DFT results

Task: estimate the LAK + Boltzmann transport with a constant relaxation time result for Ca5Pt3 [I4/mcm] (r2SCAN structure) (remark: the same calculation in r2SCAN missed its lab check on Hall coefficients for a constant mean free path).
Answer: ordinary weak-field Hall coefficient at 295 K (negative if electron-like) (field along a) 3.33 ×10⁻¹⁰ m³/C, ordinary weak-field Hall coefficient at 295 K (negative if electron-like) (field along c) 2.93 ×10⁻¹⁰ m³/C and ordinary weak-field Hall coefficient at 295 K (negative if electron-like) (averaged over directions) 3.20 ×10⁻¹⁰ m³/C

Task: estimate the transition-state theory on r²SCAN+rVV10 result for the reaction [C4H10O3P]H* + Hf(MeCp)2Me(OMe) → [C4H10O3P]Hf(MeCp)2(OMe)* + CH4 (Hf(MeCp)2Me(OMe) = methoxo(methyl)bis(methylcyclopentadienyl)hafnium) at a full inhibitor layer of butylphosphonic acid (bound by BuPO3H2 → PC4H10O3* + ½ H2; 5.7 per nm²) on pristine Ru(0001) (1.57 nm² cell, gas at 10 Pa) (remark: not checked against measurements; from a constrained structure, not a true saddle; its electronic state is in doubt; the final products' energy is unknown; the reference layer relaxed to a lower form; with estimated vibrations).
Answer: log10 of the net rate per site in s⁻¹, ignoring competing reactions (150 °C) -75.5, log10 of the net rate per site in s⁻¹, ignoring competing reactions (250 °C) -61.9 and log10 of the net rate per site in s⁻¹, ignoring competing reactions (350 °C) -52.7